Simulation summary

α-cristobalite SiO2(101) with 4.9 single silanols per nm², gain peak (mostly the antisymmetric C-H stretch of CH3 bonded to Hf) in the infrared difference spectrum (after less before, reacting groups only, field normal to the surface, 20 cm-1 line width) of the step O-H* + Hf(MeCp)2Me(OMe) → O-Hf(MeCp)2Me* + MeOH, 1.6 nm² cell by r2SCAN+rVV10 (remark: not checked against measurements; the product may have lower forms) => IR intensity increase ΔI per cell, as one line of the same peak height 12 km/mol